DFT results

According to LDA on r2SCAN+rVV10 geometries, substitutional strontium at the Hf site in the 180° polarization domain wall lying on (100) in Pca2_1 HfO2 (with the tetragonal pattern reversed and the polar layers in register, charge -2, defect at (0, 0, 0) of the non-polar parent's cell, one defect per 51 Å² of wall) (remark: not checked against measurements; uncorrected for its images' field, which can attract the wall) has a binding energy to the wall (positive if they attract) of 0.322 eV and a size of its energy difference between the two domains of 0.004 eV. At the r2SCAN on r2SCAN+rVV10 geometries level, substitutional aluminum at the Hf site in the 180° polarization domain wall lying on (110) in Pca2_1 Hf0.5Zr0.5O2 (with the tetragonal pattern reversed and the polar layers in register, cations ordered in planes that alternate along c, charge -1, defect at (0, 0, 0) of the non-polar parent's cell, one defect per 74 Å² of wall) (remark: not checked against measurements; uncorrected for its images' field, which can attract the wall) shows a binding energy to the wall (positive if they attract) of 0.085 eV and a size of its energy difference between the two domains of 0.000 eV. According to PBEsol on r2SCAN+rVV10 geometries, substitutional hafnium at the Zr site in the 180° polarization domain wall lying on (100) in Pca2_1 ZrO2 (with the tetragonal pattern kept and the polar layers in register, charge 0, defect at (0, 0, 0) of the non-polar parent's cell, one defect per 51 Å² of wall) (remark: not checked against measurements; the fixed cell favours places midway through a step) has a binding energy to the wall (positive if they attract) of -0.001 eV. At the LDA on r2SCAN+rVV10 geometries level, Sc in place of Al at the 180° domain wall on (10-10) in wurtzite AlN (the zigzag inversion boundary IDB*, charge 0, one defect per 185 Å² of wall) (remark: not checked against measurements) shows a binding energy to the wall (positive if they attract) of 0.101 eV and a size of its energy difference between the two domains of 0.000 eV. According to r2SCAN on r2SCAN+rVV10 geometries, substitutional tantalum at the Hf site in the 180° polarization domain wall lying on (010) in Pca2_1 HfO2 (with the tetragonal pattern reversed and the polar layers in register, which is locally Pbca, charge +1, defect at (0, 0, 0) of the non-polar parent's cell, one defect per 53 Å² of wall) (remark: not checked against measurements; uncorrected for its images' field, which can attract the wall) has a binding energy to the wall (positive if they attract) of -0.006 eV and a size of its energy difference between the two domains of 0.000 eV. According to r2SCAN on r2SCAN+rVV10 geometries, Yb_Al at the 180° (11-20) domain wall in wurtzite AlN (the armchair inversion boundary, charge 0, one defect per 107 Å² of wall) (remark: not checked against measurements) has a binding energy to the wall (positive if they attract) of 0.029 eV and a size of its energy difference between the two domains of 0.000 eV. At the HSE06 on r2SCAN+rVV10 geometries level, V_O at the 180° domain wall parallel to (010) in the polar orthorhombic Pca2₁ phase of Hf0.5Zr0.5O2 (with the tetragonal pattern reversed and the polar layers in register, which is locally Pbca, cations ordered in planes that alternate along c, charge 0, defect at (0.25, 0.25, 0.25) of the non-polar parent's cell, 4-fold O site, one defect per 53 Å² of wall) (remark: not checked against measurements) shows a binding energy to the wall (positive if they attract) of 0.002 eV and a size of its energy difference between the two domains of 0.023 eV. According to r2SCAN on r2SCAN+rVV10 geometries, substitutional lanthanum at the Hf site in the 180° polarization domain wall lying on (010) in Pca2_1 Hf0.5Zr0.5O2 (with the tetragonal pattern reversed and the polar layers in register, which is locally Pbca, cations ordered in planes that alternate along c, at +1% biaxial strain across the polar axis, charge -1, defect at (0, 0, 0) of the non-polar parent's cell, one defect per 53 Å² of wall) (remark: not checked against measurements; uncorrected for its images' field, which can attract the wall) has a binding energy to the wall (positive if they attract) of 0.093 eV and a size of its energy difference between the two domains of 0.000 eV. At the HSE06 on r2SCAN+rVV10 geometries level, Y in place of Hf paired with a vacancy of O at the 180° domain wall on (100) in polar orthorhombic (Pca21) Hf0.5Zr0.5O2 (with the tetragonal pattern reversed and the polar layers in register, cations ordered in planes that alternate along c, charge +1, defect at (0, 0, 0) and (-0.25, -0.25, 0.25) of the non-polar parent's cell, 3-fold O site, one defect per 51 Å² of wall) (remark: not checked against measurements; the wall doesn't stay at some places; the wall slides freely from some places; the wall is held partway through a step, so it depends on the defects' spacing; uncorrected for its images' field, which can attract the wall) shows a binding energy to the wall (positive if they attract) of 1.172 eV. According to PBEsol on r2SCAN+rVV10 geometries, substitutional nitrogen at the O site in the 180° polarization domain wall lying on (010) in Pca2_1 Hf0.5Zr0.5O2 (with the tetragonal pattern reversed and the polar layers in register, which is locally Pbca, cations ordered in planes that alternate along c, charge -1, defect at (0.25, 0.25, 0.25) of the non-polar parent's cell, 4-fold O site, one defect per 53 Å² of wall) (remark: not checked against measurements; uncorrected for its images' field, which can attract the wall) has a binding energy to the wall (positive if they attract) of 0.010 eV and a size of its energy difference between the two domains of 0.009 eV. At the PBEsol on r2SCAN+rVV10 geometries level, substitutional lanthanum at the Hf site in the 180° polarization domain wall lying on (010) in Pca2_1 HfO2 (with the tetragonal pattern reversed and the polar layers in register, which is locally Pbca, charge -1, defect at (0, 0, 0) of the non-polar parent's cell, one defect per 53 Å² of wall) (remark: not checked against measurements; uncorrected for its images' field, which can attract the wall) shows a binding energy to the wall (positive if they attract) of 0.073 eV and a size of its energy difference between the two domains of 0.000 eV. According to PBEsol on r2SCAN+rVV10 geometries, Fe in place of Al at the 180° domain wall on (10-10) in wurtzite AlN (the zigzag inversion boundary IDB*, charge 0, one defect per 93 Å² of wall) (remark: not checked against measurements) has a binding energy to the wall (positive if they attract) of 0.030 eV and a size of its energy difference between the two domains of 0.000 eV.